Calculated properties

Crystal	Case	Method	Remark	O K-edge XANES onset energy at σ = 0.25 Mb [eV]	Center of gravity of the O K-edge absorption from 528 to 548 eV [eV]	E_peak of the O K-edge absorption (single peak) [eV]
amorphous InGaZnO4 (cooled at 270 K/ps)	O atom (of a hydroxyl; neighbours Ga at 1.93 Å (which has 4 O), Ga at 2.05 Å (5 O), In at 2.57 Å (5 O); H at 0.982 Å; 0.98 Å from the defect) at interstitial H (charge +1; as a hydroxyl; nearest metals Ga at 2.3 Å, Ga at 2.5 Å, In at 3.2 Å, Ga at 3.4 Å and In at 3.5 Å), 1 eV broadening, energy scale calibrated to ZnO's measured peak	r2SCAN with a full core hole	such values missed their lab check; a learned potential made the glass; includes a lasting rearrangement of the glass	534.19	539.28	537.0